Computed values

Ag5 In1 Mg2 Nb2 [P4mm, tetragonal] | DFT (PBEsol) | G-modulus 32 GPa | modulus of elasticity 86 GPa
Si7N9 [P21/m] | r2SCAN meta-GGA | ΔHf -1.19 eV/atom